DFT results

According to B3LYP-D4/C-PCM with 12 explicit outer waters, aqueous-phase [Cu(C6H18N4)(H2O)]2+ (square pyramidal, doublet, ligand bound by 4 amine N; ligand, in any protonation state: triethylenetetramine) has a mean Cu–N_amine distance of 2.053 Å, a ⟨r(Cu–OH2)⟩ of 2.269 Å, a number of hydrogen bonds accepted from the solute by outer-shell water molecules of 8 and a H-bond count with outer waters (solute as acceptor) of 1.